With r2SCAN+rVV10, we obtain for AgMg3Se4 (space group Pm-3m) a smallest principal plasma frequency ħω_p of 3.29 eV, a second-largest principal plasma energy ħω_p as a fraction of the largest of 1, a flat-surface absorptance averaged over the solar spectrum of 70 %, a T_vis (daylight, 10 nm thick film) of 85 %, a −ε1/ε2 at 633 nm of 0.00 and an optical reflectivity at a wavelength of 633 nm of 12 %.
Calculations on Hf2Se (space group Pnnm) (wavelength: 633, thickness: 10) with r2SCAN+rVV10 yield a smallest principal plasma frequency ħω_p of 1.60 eV, a second-largest principal plasma energy ħω_p as a fraction of the largest of 0.51, an optical reflectivity at a wavelength of 633 nm of 51 %, a −ε1/ε2 at 633 nm of 0.00, a L* of 76 and a CIELAB a* of 0.00.